Computed values

At the PBEsol level, monoclinic ordered Al₀.₅In₀.₅N (Cm, monoclinic) shows a volume per atom of 12.8 Å3/atom.

According to PBE0@PBE, rhombohedral MoSeTe (R3m, rhombohedral) has a calculated minimum direct band gap of 2.508 eV.

At the LDA level, trigonal Pb₃CGe₂ (P3m1, trigonal) shows a formation energy from the elements of 0.84 eV per atom.

At the PBEsol+U level, tetragonal ordered HfSn₀.₅Si₀.₅O₄ (I4̄m2, tetragonal) shows an electron effective mass of 0.54 m_0.